r2SCAN+rVV10 gives a Cl atom (in Cl3Ti; bonded to Ti; accepting 2 H bonds from N; one of 2 alike) of the adsorbed product of the step N-H* + TiCl4 → N-TiCl3* + HCl on AlN(10-10) slab with each top Al terminated by a single NH2 and each top N by a single H (adsorbed at a surface density of 1.08 × 10¹⁴ per cm²) (remark: the product may have lower forms) a bond length Cl-Ti of 2.43 Å, a shortest hydrogen-bond length from H to its acceptor (accepted from N) of 2.23 Å and a height above the adsorbate-free surface's top heavy atom of 1.5 Å.